| Crystal | Method | Remark | Result |
|---|---|---|---|
| amorphous Ge–Sb–Se (32 at.% Ge, 32 at.% Sb and 36 at.% Se) | r²SCAN with HSE06's shift | a learned potential made the glass | index of refraction (n) for 1550 nm light 4.546 |
| amorphous SiO2-CaO (44.6 mol% CaO, balance SiO2) | r²SCAN+rVV10 | a learned potential made the glass | constant-volume specific heat (harmonic approximation, 500 K) 0.909 J/g·K; constant-volume specific heat (harmonic approximation, 600 K) 0.956 J/g·K |
| amorphous Ge–Te–S (41 at.% Ge, 33 at.% Te and 26 at.% S) | r²SCAN with HSE06's shift | a learned potential made the glass; this method failed a lab check: Tauc gap, between like materials | calculated optical band gap E_g from the Tauc plot 0.697 eV |
| amorphous tin zinc silicon gallium oxide (Zn/(Sn+Zn+Si+Ga) = 0.3, Si/(Sn+Zn+Si+Ga) = 0.24, Ga/(Sn+Zn+Si+Ga) = 0.15) | r²SCAN+rVV10 | a learned potential made the glass | constant-volume specific heat (harmonic approximation, 100 K) 0.200 J/g·K; constant-volume specific heat (harmonic approximation, 150 K) 0.295 J/g·K; constant-volume specific heat (harmonic approximation, 200 K) 0.370 J/g·K; constant-volume specific heat (harmonic approximation, 250 K) 0.427 J/g·K; constant-volume specific heat (harmonic approximation, 300 K) 0.471 J/g·K; constant-volume specific heat (harmonic approximation, 400 K) 0.532 J/g·K |